Simulation summary

HSE06 on r²SCAN geometries predicts that an O atom (bonded to 2 Ga and 1 Zn; 3.20 Å from the defect) (the lower in coupling of 2 such) at an O vacancy (charge 0; the missing O was bonded to 2 Ga and 1 Zn; nearest metals Zn at 1.6 Å, Ga at 1.7 Å, Ga at 1.7 Å, Ga at 3.2 Å and Ga at 3.7 Å) in amorphous Ga-Zn oxide (Ga:Zn = 5:1) (remark: such values missed their lab check; a learned potential made the glass) has an oxygen-17 quadrupolar coupling C_Q of -6.09 MHz.
r²SCAN with semicore states predicts that an O atom (bonded to 2 Ga and 1 Zn at 1.82 to 1.90 Å) in amorphous Ga-Zn oxide (Ga:Zn = 2:1) (defect-free, quenched sample 8) (remark: such values missed their lab check; a learned potential made the glass) has an oxygen-17 quadrupolar coupling C_Q of 5.53 MHz.
LAK on r²SCAN geometries gives an O atom (bonded to 1 Ga and 2 Zn at 1.82 to 1.99 Å) in amorphous Ga-Zn oxide (Ga:Zn = 1:2) (defect-free, quenched sample 6) (remark: such values missed their lab check; a learned potential made the glass) an oxygen-17 quadrupolar coupling C_Q of 3.90 MHz.
LAK on r²SCAN geometries predicts that an O atom (bonded to 3 Ga; 3.64 Å from the defect) at interstitial H (charge +1; as a hydroxyl; nearest metals Ga at 2.3 Å, Ga at 2.5 Å, Ga at 2.6 Å, Ga at 3.0 Å and Ga at 3.2 Å) in non-crystalline In-Ga oxide of metal composition In:Ga = 1:5 (remark: such values missed their lab check; a learned potential made the glass) has an oxygen-17 quadrupolar coupling C_Q of 5.75 MHz.
LAK on r²SCAN geometries gives an O atom (bonded to 4 In; 3.87 Å from the defect) at interstitial H (charge +1; as a hydroxyl; nearest metals In at 2.6 Å, In at 2.6 Å, In at 2.8 Å, Ga at 2.8 Å and Ga at 3.0 Å) in amorphous In-Ga oxide (In:Ga = 2:1) (remark: such values missed their lab check; a learned potential made the glass) an oxygen-17 quadrupolar coupling C_Q of 1.56 MHz.
LAK on r²SCAN geometries predicts that an O atom (bonded to 4 In; 3.78 Å from the defect) (the lower in coupling of 2 such) at interstitial H (charge -1; as a hydroxyl; nearest metals In at 2.4 Å, In at 2.7 Å, In at 2.7 Å, In at 2.8 Å and Zn at 2.8 Å) in amorphous In-Zn oxide (In:Zn = 2:1) (remark: such values missed their lab check; a learned potential made the glass; the structure isn't a minimum in HSE06; it may ionize in a larger cell; metals trap two of the electrons, and in HSE06 such forms are almost never as stable as charge +1) has an oxygen-17 quadrupolar coupling C_Q of -1.41 MHz.
r2SCAN meta-GGA gives an O atom (bonded to 2 Ga and 1 Zn; to 1 In, 2 Ga and 1 Zn without the defect; 3.11 Å from the defect) at an O vacancy with one H 4.2 Å away (charge -1; as H on metal; the missing O was bonded to 2 In and 1 Zn; the metals nearest to the vacant site are In at 1.6 Å, In at 1.8 Å, Zn at 2.2 Å, Zn at 2.6 Å and In at 3.4 Å) in reduced-density amorphous InGaZnO4 (ρ = 5.24 g cm⁻³) (remark: such values missed their lab check; a learned potential made the glass; metals trap two of the electrons, and in HSE06 such forms are almost never as stable as charge +1) an oxygen-17 quadrupolar coupling C_Q of 4.29 MHz and an asymmetry parameter η of the electric field gradient tensor of 0.69.
HSE06 on r²SCAN geometries gives an O atom (bonded to 1 Ga and 3 Zn; 3.34 Å from the defect) at an O vacancy holding one H (charge -1; as H on metal; the missing O was bonded to 2 Ga and 1 Zn; nearest metals Zn at 1.7 Å, Ga at 1.9 Å, Zn at 2.5 Å, Zn at 3.0 Å and Ga at 3.1 Å) in non-crystalline Ga-Zn oxide of metal composition Ga:Zn = 1:1 (remark: such values missed their lab check; a learned potential made the glass; metals trap two of the electrons; includes a lasting rearrangement of the glass; the sign means little, as η is near 1) an oxygen-17 quadrupolar coupling C_Q of -0.90 MHz.
HSE06 on r²SCAN geometries predicts that an O atom (bonded to 3 In and 1 Ga; 3.89 Å from the defect) at an O vacancy holding one H (charge -1; as H on metal; the missing O was bonded to 1 In, 1 Ga and 1 Zn; nearest metals In at 1.9 Å, Ga at 2.0 Å, Zn at 2.4 Å, In at 2.5 Å and Ga at 3.0 Å) in In-Ga-Zn oxide (amorphous, 3:2:1 metal atomic ratio) (remark: such values missed their lab check; a learned potential made the glass; it may ionize in a larger cell; metals trap two of the electrons, and in HSE06 such forms are almost never as stable as charge +1; includes a lasting rearrangement of the glass) has an oxygen-17 quadrupolar coupling C_Q of -2.24 MHz.
HSE06 on r²SCAN geometries gives an O atom (bonded to 1 In and 3 Zn; 3.28 Å from the defect) at an O vacancy (charge +2; the missing O was bonded to 3 Zn; nearest metals Zn at 2.1 Å, Zn at 2.2 Å, Zn at 2.8 Å, Zn at 2.8 Å and Zn at 3.2 Å) in amorphous In-Zn oxide (In:Zn = 1:2) (remark: such values missed their lab check; a learned potential made the glass) an oxygen-17 quadrupolar coupling C_Q of 1.62 MHz.
r2SCAN meta-GGA gives an O atom (bonded to 1 In and 2 Ga; 2.84 Å from the defect) at an O vacancy holding two H (charge 0; as two H on metals; the missing O was bonded to 2 Ga; nearest metals Ga at 1.7 Å, Ga at 1.9 Å, Ga at 2.6 Å, In at 3.4 Å and In at 3.5 Å) in non-crystalline In-Ga oxide of metal composition In:Ga = 1:2 (remark: such values missed their lab check; a learned potential made the glass; includes a lasting rearrangement of the glass) an oxygen-17 quadrupolar coupling C_Q of 5.27 MHz and an asymmetry parameter η of the electric field gradient tensor of 0.20.
HSE06 on r²SCAN geometries gives an O atom (bonded to 1 In and 2 Ga; 2.95 Å from the defect) at an O vacancy holding one H (charge -1; as H on metal; the missing O was bonded to 1 In, 2 Ga and 1 Zn; nearest metals Ga at 1.7 Å, Zn at 2.1 Å, In at 2.3 Å, Ga at 2.6 Å and Ga at 3.4 Å) in In-Ga-Zn oxide (amorphous, 1:4:1 metal atomic ratio) (remark: such values missed their lab check; a learned potential made the glass; metals trap two of the electrons, and in HSE06 such forms are almost never as stable as charge +1; includes a lasting rearrangement of the glass) an oxygen-17 quadrupolar coupling C_Q of 6.33 MHz.
r2SCAN meta-GGA gives an O atom (bonded to 3 In; 3.84 Å from the defect) at an O vacancy holding one H (charge +1; as H on metal; the missing O was bonded to 4 In; nearest metals In at 2.0 Å, In at 2.4 Å, In at 2.4 Å, In at 2.9 Å and In at 3.4 Å) in amorphous In-Zn oxide (In:Zn = 5:1) (remark: such values missed their lab check; a learned potential made the glass) an oxygen-17 quadrupolar coupling C_Q of 4.92 MHz and an asymmetry parameter η of the electric field gradient tensor of 0.35.
r²SCAN with semicore states predicts that an O atom (bonded to 1 In and 2 Ga at 1.82 to 2.10 Å) (the 2nd highest in coupling of 3 such) in In-Ga-Zn oxide (amorphous, 1:2:1 metal atomic ratio) (defect-free, melt-quenched sample 5) (remark: such values missed their lab check; a learned potential made the glass) has an oxygen-17 quadrupolar coupling C_Q of 5.49 MHz.
r2SCAN meta-GGA predicts that an O atom (bonded to 2 In and 1 Ga; 3.26 Å from the defect) at an O vacancy (charge +2; the missing O was bonded to 2 In and 2 Ga; nearest metals Ga at 2.2 Å, In at 2.4 Å, In at 2.5 Å, Ga at 3.0 Å and Ga at 3.3 Å) in In-Ga-Zn oxide (amorphous, 2:3:1 metal atomic ratio) (remark: such values missed their lab check; a learned potential made the glass) has an oxygen-17 quadrupolar coupling C_Q of 4.86 MHz and an asymmetry parameter η of the electric field gradient tensor of 0.62.